- orthorhombic K2 Pt1 Sb2(100) surface (Cmcm), thickness t = 10.3 Å: HISS electron affinity (EA) 3.26 eV
- MgSiO3 post-perovskite, lead substitutional on silicon, 16.7% Pb-doped: DD-RSH-CAM calculated width of the largest electronic gap close to EF 6.170 eV, calculated energy gap between occupied and unoccupied states 6.170 eV; vs experiment: undoped MgSiO3 (enstatite, Pbca): band gap = 8.8 eV (300 K, normal-incidence specular reflectance)
- hexagonal Bi1 Sb1 Sc2 (P6_3/mmc): HSE03 elastic stiffness coefficient c33 112.5 GPa, elastic stiffness coefficient c44 55.82 GPa, polycrystalline Poisson's ratio ν (Hill average) 0.255
- orthorhombic Al2 Cu4 In2 La3 (Fmm2): PET-OMat-S (machine-learned potential) B0 68 GPa